{"compound": "Ru(acac)2(CO)₂* ⟶ Ru(CH₃C(O)CHC(CH₂)O)(acac)(CO)₂* + H* over Ru(101̄5) at a precoverage of 10.6 B nm⁻²", "system": "1.69 nm² cell, acac: acetylacetonate", "method": "rev-vdW-DF2", "remark": "this method missed its lab check on clean surfaces' barriers; the search may have missed a lower arrangement of the layer; the clean surface was searched harder than the layer; it binds differently on the clean surface", "change in transition-state energy from the clean surface, with both energies relative to the gas [eV]": 0.67}
{"compound": "ZrO₂(1̄11) (monoclinic, hydroxylated, bridging OH at 4.5 nm⁻²)", "system": "O atom (bonded to C, and to Zr of the surface) of intact adsorbed MeCHO, θ = 0.75 nm⁻²", "method": "r²SCAN on r²SCAN+rVV10 geometries", "remark": "a bond of the surface opens", "Bader atomic charge q(O) in the electronic ground state [e]": -1.27, "atoms-in-molecules (AIM) charge on O with the core vacancy present and its charge counted [e]": -0.74, "gain in QTAIM electron population of the adsorbate due to the core hole (exaggerates the charge transfer)": 0.31}
{"compound": "N₂ molecule at an interstitial site in amorphous InGaZnO with an In:Ga:Zn ratio of 1:1:4", "method": "HISS", "remark": "a learned potential made the glass; not checked against measurements; a lower hop is often missed; one hop doesn't show how mobile it is", "site-to-site standard deviation of the lowest activation energy for a single N₂ hop (sites beside voids, charge 0) [eV]": 0.67}
{"compound": "O₂ adsorbed on Pt(111)-(2×2)-O with 0.25 ML O in fcc hollows", "system": "adsorbed as the whole molecule, 0.94 per square nanometre", "method": "RPBE", "min. d(O–Pt), adsorbate O to surface Pt [Å]": 2.15}
{"compound": "polar orthorhombic (Pca21) Hf0.25Zr0.75O2 with Ca on 3.12% of the cation sites and compensating vacancies on 1.56% of the O sites", "system": "stress-free, one quasi-random Zr24Hf7CaO63 cell, uniform polarization reversal with oxygen crossing the cation planes, through Pbcm", "method": "r²SCAN+rVV10", "mean anion displacement between the two polarization states, relative to the cations [Å]": 0.702, "mean effective charge of an anion over its switching displacement [e]": -2.01}
{"compound": "the reaction SiHCl3* → SiCl3* + H* on Si-terminated MnP-type RhSi(011) (axes b < a < c) precovered with 12.6 Si per nm²", "system": "1.58 nm² cell", "method": "optB88-vdW//rev-vdW-DF2", "remark": "the same calculation in rev-vdW-DF2 missed its lab check on clean surfaces' barriers; the search may have missed a lower arrangement of the layer", "activation energy (E_a) relative to the adsorbed reactant state [eV]": 0.39, "E_TS − E(gas-phase reactant) [eV]": -0.15}
{"compound": "hexagonal La2O3", "space_group": "P-3m1", "system": "Si on La's site next to Sr on La's site, charge 0, C1 but nearly Cs symmetry, local vibrational mode: the 2nd highest of 4", "method": "RPBE at r²SCAN's lattice", "remark": "its lab check passed, but had no case like this", "harmonic frequency ω [1/cm]": 825}
{"compound": "amorphous multicomponent oxide with In, Ga and Zn cations in a mole ratio of 5:1:6", "system": "O atom (bonded to 1 In and 3 Zn; 2.73 Å from the defect) at an O vacancy (charge +2; the missing O was bonded to 4 Zn; nearest metals Zn at 2.5 Å, Zn at 2.6 Å, Zn at 2.6 Å, Zn at 2.9 Å and Zn at 3.0 Å)", "method": "HSE06 on r²SCAN geometries", "remark": "such values missed their lab check; a learned potential made the glass; the sign means little, as η is near 1", "¹⁷O QCC (C_Q) [MHz]": -2.70}
{"compound": "amorphous multicomponent oxide with In, Ga and Zn cations in a mole ratio of 3:2:1", "system": "O atom (neighbours Ga at 1.82 Å (which has 4 O), In at 2.09 Å (6 O), In at 2.14 Å (6 O)), defect-free quenched configuration #4, spectral broadening 1 eV, measured ZnO peak used as the energy calibration standard", "method": "LAK with a full core hole on r²SCAN geometries", "remark": "not checked against measurements; a learned potential made the glass", "cross section at the 1st of 2 maxima in the O K-edge NEXAFS spectrum [Mb]": 0.78, "O K-edge absorption cross section at the 2nd of 2 peaks [Mb]": 0.92}
{"compound": "hydroxylated (101) face of α-cristobalite SiO₂ with 4.9 OH nm⁻² present as single silanols", "system": "band of the Hf-O stretch of O bonded to Hf and Mg (one mode per cell) at the reacting site after the step Mg-O-H* + Hf(NMe2)4 → Mg-O-Hf(NMe2)3* + HNMe2 (earlier: MgCp2 binds at O-H and loses Cp as CpH, then H2O replaces the grafted group's Cp with OH, releasing CpH), 1.6 nm² per periodic cell", "method": "r²SCAN+rVV10", "remark": "the product may have lower forms", "average bond length for the stretching mode [Å]": 1.893, "Cartesian interatomic force constant along the bond [eV/Å²]": 27.2}
{"compound": "zircon-type hafnium orthosilicate", "system": "Na substituting for Si", "method": "DD-RSH-CAM", "upper limit of the stable charge-state range [e]": 3, "lowest stable net charge [e]": -3}
{"compound": "polar orthorhombic HfO₂ (space group Pca2_1) with 6.25% of the cations replaced by La and 6.25% by V", "system": "mechanically free, single Hf₂₈La₂V₂O₆₄ SQS, monodomain, long axis as 1, polarization as 3, sign of P taken from the fluorite reference", "method": "HSE", "remark": "not checked against measurements", "elastic constant C44 [GPa]": 72, "elastic constant C55 [GPa]": 41, "elastic constant C66 [GPa]": 71}